Simulation summary

DFT-PBEsol predicts that CuAl₂AsSe₂(100) [I4̄m2] (5.9 Å film) has a surface energy γ of 0.65 J/m^2. DFT (LDA) gives RbBeCl₃(010) [Cmc2₁] (6.9 Å film) (remark: doubtful: it includes the strain energy of another functional's geometry) a surface energy γ of 0.23 J/m^2. DFT-PBEsol predicts that Sc₄Pt₃Ga(112̄0) [R3̄m] (11.6 Å film) has a surface energy γ of 1.29 J/m^2. MACE-MPA-0 (machine-learned potential) gives TiSiC₂(100) [P4̄m2] (4.8 Å film) a surface energy γ of 1.94 J/m^2. DFT-HSE06 gives Li₄SrBi₂(101̄0) [R3̄m] (6.9 Å film) (remark: doubtful: it includes the strain energy of another functional's geometry) a surface energy γ of 0.75 J/m^2. DFT-HSE06 gives LaCu₂P₂(100) [I4/mmm] (3.9 Å film) (remark: doubtful: it includes the strain energy of another functional's geometry) a surface energy γ of 0.99 J/m^2. DFT-HSE06 gives IrPt₃Sb₈(0001) [R3̄] (7.5 Å film) (remark: doubtful: it includes the strain energy of another functional's geometry) a surface energy γ of 1.19 J/m^2. DFT-PBEsol predicts that Cd₄ZnSeTe₄(010) [Cm] (4.5 Å film) has a surface energy γ of 0.24 J/m^2. PET-OMAD-S (machine-learned potential) gives BaPt₂GeBi(100) [P2₁/m] (9.5 Å film) a surface energy γ of 0.55 J/m^2. DFT-PBEsol predicts that the (10-11) surface of HfV6Sn6 [P6/mmm] (4.1 Å film) has a surface energy γ of 1.48 J/m^2. DFT-PBEsol gives wolframite-type MgMoO₄(010) (5.7 Å film) a surface energy γ of 0.50 J/m^2. r²SCAN+SOC predicts that W₂B₃(100) [Imm2] (6.1 Å film) (remark: doubtful: it includes the strain energy of another functional's geometry) has a surface energy γ of 3.42 J/m^2. vdW-DF-C09 gives RhCo₃Ni₂(112̄0) [P3m1] (5.1 Å film) (remark: doubtful: it includes the strain energy of another functional's geometry) a surface energy γ of 3.22 J/m^2. DFT-PBEsol predicts that W₄Ni₃(010) [Cm] (6.6 Å film) (remark: doubtful: the cell's symmetry or starting geometry may have kept it from a lower structure) has a surface energy γ of 3.01 J/m^2. vdW-DF2 gives the (100) surface of CdHg4SSe4 [I-4m2] (8.6 Å film) (remark: doubtful: it includes the strain energy of another functional's geometry) a surface energy γ of 0.22 J/m^2. DFT-PBEsol predicts that the (110) surface of Nd2Cu2Cd [Cmmm] (4.0 Å film) has a surface energy γ of 1.13 J/m^2.